RPBE//r2SCAN+rVV10 run on GaP (110) surface, no adsorbates, etch step CF3I(g) → CF2 (on 1 Ga) + F (on 1 Ga) + I (on 1 P) (CF3I breaking its C-I bond), 1.25 nm^2 surface supercell (remark: not checked against measurements) finished: activation energy E_a, referenced to the adsorbed state = 1.45 eV, apparent activation barrier relative to the separated reactants = 1.49 eV, activation barrier in the reverse direction = 1.03 eV, overall barrier (largest rise from any state to a later one) = 1.49 eV
r2SCAN+rVV10 on r2SCAN geometries run on clean Mo(110), one impact of a neutral 25 eV Ne atom, at normal incidence, aiming point 0.1 Å from the highest Mo atom, line of incidence 0.10 Å from surface Mo and 1.47 Å from Mo at a depth of 2.1 Å, substrate at 0 K, when the force on the projectile peaks (remark: not checked against measurements; one trajectory, not a mean) finished: potential energy relative to the slab at rest and the projectile at infinity = 20.90 eV
rev-vdW-DF2 run on gaseous Hf(hmds)2(NMe2)Cl, from the crystal, s.g. P21/c, 8 f.u./primitive cell, hypothetical packing copied from the Zr compound finished: dipole moment μ = 1.95 D, mean bond length ⟨d(Hf–Cl)⟩ = 2.392 Å, mean bond length ⟨d(Hf–N)⟩ = 2.041 Å
r2SCAN run on non-crystalline In-Ga oxide of metal composition In:Ga = 1:2, Ga atom (bonded to 4 O; 3.07 Å from the defect) at interstitial H (charge +1; as a hydroxyl; nearest metals Ga at 2.4 Å, In at 2.8 Å, Ga at 2.8 Å, In at 3.0 Å and Ga at 3.1 Å) (remark: not checked against measurements; a learned potential made the glass; without the cell's charged background, about 0.2 eV higher per unit of positive charge; with the core hole its sign may differ) finished: initial-state Ga 1s binding energy relative to the average for gallium in the defect-free film = -0.41 eV, Ga 1s binding energy shift without final-state effects, relative to the same atom in the absence of the defect = 0.19 eV
ωB97M-V//r2SCAN+rVV10 run on fluorinated (-111) facet of m-HfO2 carrying 18.3 F per square nanometre, reaction Hf* + F* + Hacac(g) → Hf(acac)* + HF(g) at a top Hf atom (originally bonded to 6 F; already out on the surface, 6.3 Å from its lattice site), with surface reconstruction, 1.31 nm² surface cell (remark: not checked against measurements; the surface has many rebuilt forms, and lower ones may exist; the surface is metastable, as it has a lower form) finished: ligand uptake energy (negative = exothermic) = -1.08 eV
r2SCAN ΔSCF on r2SCAN+rVV10 geometries run on bare (100) face of TiN, P atom (in Cl2P; bonded to 2 Cl, and to Ti of the surface) of reacted PCl3 (split into Cl2P (on Ti) and Cl (on Ti)), areal coverage of 0.86 per square nanometer (remark: its lab check passed, but had no case like this; other products may be lower) finished: BE(P 2p3/2) relative to the Fermi edge with single-line experimental calibration = 130.23 eV
HSE06 on r2SCAN geometries run on amorphous In-Ga-Zn-O (In:Ga:Zn = 3:2:1), O atom (neighbours Ga at 1.93 Å (which has 4 O), Zn at 1.97 Å (4 O), Ga at 2.00 Å (4 O), In at 2.21 Å (5 O); 2.47 Å from the defect) at an O vacancy (charge +2; the missing O was bonded to 2 In, 1 Ga and 1 Zn; nearest metals Ga at 2.0 Å, In at 2.1 Å, Zn at 2.2 Å, In at 2.2 Å and In at 3.4 Å) (remark: such values missed their lab check; a learned potential made the glass) finished: electric quadrupole coupling constant C_Q of the O-17 nucleus = 1.92 MHz, EFG asymmetry parameter η = 0.69
HSE06 run on interstitial C near the interface of nitrided SiO2 on the polar faces of 4H-SiC, 2.2 Å into the amorphous SiO2 from interface 2, the C face, (000-1), of 4H-SiC against nitrided SiO2, bonded to 1 O + 1 Si at charge +2, bonded to 1 O + 2 Si at charge -2 (remark: one site in one model; includes a wider rearrangement of the stack; not converged with the cell's size; this method missed its lab check) finished: defect effective U parameter centered on charge state +1 = -1.09 eV
HSE06 run on m-HfO2, interstitial copper atom neighboring a nitrogen substitutional on oxygen, charge +1, spin 1/2, on the O site with 3 Hf at a mean 2.08 Å, about C1 symmetry, nucleus: N with 1 Cu at 1.90 Å and 3 Hf at 2.09 to 2.14 Å, part of the defect, 1.9 Å from the atom with the most spin finished: p-orbital spin population in the atom's PAW sphere = 0.090 electrons
HSE06 ΔSCF on r2SCAN+rVV10 geometries run on bare GaAs(110), surface Ga atom (bonded to 3 As, and to N of the adsorbate; 0.2 Å below the adsorbate-free surface's top heavy atom) beside intact adsorbed Ta(NMe2)5, coverage 0.74 per nm² (remark: its lab check passed, but had no case like this; its calibration, in a metal, may not carry over) finished: Ga 2p3/2 binding energy (referenced to the vacuum level of the adsorbate-free surface, calibrated to one measured line) = 1121.68 eV
LAK on r2SCAN geometries run on non-crystalline In-Ga oxide of metal composition In:Ga = 1:5, Ga atom (bonded to 5 O at 1.87 to 1.99 Å), pristine, quenched model 4 (remark: such values missed their lab check; a learned potential made the glass) finished: ⁷¹Ga C_Q = 9.6 MHz
PBEsol on HSE06 geometries run on hafnon (HfSiO4), phosphorus substitutional on silicon neighboring an aluminum substitutional on silicon, charge -1, spin 1/2, about C1 symmetry, nucleus: P with 4 O at 1.60 to 1.69 Å, part of the defect and with the most spin (remark: this charge is never the stable one) finished: local spin population from Voronoi analysis = 0.441 electrons
r2SCAN+rVV10 run on initially bare monoclinic ZrO2(-111), after adsorbing 10.5 HBr per nm², 1.33 nm² cell (remark: a rebuilt layer, which a real surface needn't reach) finished: mean net atomic charge (Bader) of added H with 1 O neighbours = 0.63 e
rev-vdW-DF2//r2SCAN+rVV10 run on silanol-terminated SiO2(101) in the α-cristobalite structure, α_OH = 4.9 OH/nm² (single silanols only), reaction O-V(NEtMe)3* → O-VH(NEtMe)2* + MeN=CHMe (β-hydride elimination; following O-H* + V(NEtMe)4 → O-V(NEtMe)3* + HNEtMe; the grafted V is bonded to one O of the surface), periodic surface cell, 1.63 nm² (remark: not checked against measurements) finished: ΔE_rxn (separated products) = 2.12 eV, reaction energy with products still adsorbed = 1.30 eV, energy needed to release the adsorbed product into the gas phase = 0.81 eV
optB88-vdW//rev-vdW-DF2 run on Al(hfac)Cl2 adsorbed on Al/Cu-terminated θ-CuAl2(101), hfac: hexafluoroacetylacetonate (remark: the same calculation in rev-vdW-DF2 missed its lab check; the surface itself rearranges) finished: adsorption energy, with more negative values meaning stronger binding = -1.92 eV, ΔE_f relative to Al(s), HCl(g), H2O(g), CH4(g), HF(g) and H2(g) = 3.31 eV
B3LYP-D4/C-PCM run on aqueous cleavage of the Al-N bond of AlF2(H2O)-NHAl(OH)2(H2O) (a cluster model of AlN) by H2O2 (keeping its O-O bond), extra explicit waters: 3, etchant: 1 M, path: new group binds to the metal first (remark: this method missed its lab check; the metal has fewer neighbors than in many solids, so may react far more easily than its film; the metal may hold too few waters; ωB97M-V's barriers on metals are below measured ones; forms with a further bridge, which can be much lower, were left out) finished: free-energy increase ΔG at 25 °C between the two states identified by ωB97M-V as setting the barrier = 56.4 kJ mol⁻¹
TASK run on La on Si's site near the interface of Si4O5N2 on Si(001), 1.5 Å into the amorphous Si4O5N2 from interface 2, at a site bonded to 1 N + 3 O (remark: one site in one model; one charge is only metastable; the same calculation in HSE06 missed its lab check) finished: (+1/0) charge transition level above the Si VBM = -0.49 eV
B3LYP-D4/C-PCM run on aqueous Sc-N scission with F⁻ as the etching species (ScF2(H2O)-NHSc(OH)2(H2O) cluster for ScN), extra explicit waters: 3, etchant: 1 M, path: new group binds to the metal first (remark: this method missed its lab check; the metal has fewer neighbors than in many solids, so may react far more easily than its film; the metal may hold too few waters; ωB97M-V's barriers on metals are below measured ones; forms with a further bridge, which can be much lower, were left out) finished: free-energy increase ΔG at 25 °C between the two states identified by ωB97M-V as setting the barrier = 56.2 kJ mol⁻¹
r2SCAN run on Ru atom dissolved interstitially in amorphous TeO2, defect charge +2, energetically preferred site of each cell, arithmetic mean over cells (remark: this method missed its lab check; a learned potential made the glass) finished: shortest Ru–X distance (X = any atom) = 1.92 Å
ωB97M-V//ωB97X-D3(BJ) run on gas-phase ion-pair formation e⁻ + ScCl3(NMe3) → ScCl2(NMe3)⁺ + Cl⁻ + e⁻ (remark: not checked against measurements) finished: E_th (thermochemical, 0 K) = 7.69 eV
HSE06 run on cubic In2O3, osmium substitutional on indium, In site in a shell of 6 O, mean radius 2.18 Å, charge states +3 and +2 with net moments of 2 μB and 3 μB respectively, the +3 state being metastable (remark: such values missed their lab check) finished: luminescence band width at 0 K for capture of an electron by the defect with charge +3 = 0.49 eV
PBEsol run on CoSi2 in Fm-3m, random distribution of Co on the Si sublattice, 12.1 per 100 lattice sites, i.e. 18% of the Si sublattice, ferromagnetic initialization finished: average magnitude of the atomic magnetic moments = 0.18 μ_B, highest absolute value of the atom-resolved magnetic moments m_i = 1.44 μ_B
r2SCAN+rVV10 with HSE06 band edges run on As2Se3 in C2/m, bismuth substitutional on selenium, Wyckoff 4i, first shell of 3 As, mean neighbour distance 2.58 Å, at the chemical-potential limit most favourable to the defect (Bi: -0.79 eV, Se: -0.2 eV, zero = pure element) (remark: not checked against measurements) finished: defect formation energy at the valence band maximum (q = +3) = 0.89 eV, defect formation energy at the valence band maximum (q = +2) = 1.17 eV, defect formation energy at the valence band maximum (q = +1) = 1.25 eV, defect formation energy at the valence band maximum (q = 0) = 1.93 eV, defect formation energy at the valence band maximum (q = -1) = 2.06 eV, energy of defect formation with the Fermi level at the gap centre = 1.53 eV
ωB97M-V//ωB97X-D3(BJ) run on gas-phase reaction between B(CH3)3 and CH3 yielding B(CH2)(CH3)2 and CH4 by abstraction finished: Eckart transmission coefficient for the highest-energy transition state at 100 °C = 5.3, Eckart transmission coefficient for the highest-energy transition state at 200 °C = 2.7, Eckart transmission coefficient for the highest-energy transition state at 300 °C = 1.9, Eckart transmission coefficient for the highest-energy transition state at 400 °C = 1.6